DFT results

Calculations on a freestanding sheet of Pt₂STe (space group R3m) (3-layer slab) with LDA yield an electronic density of states near the Fermi level (within about 0.2 eV) of 0.532 states/eV per atom.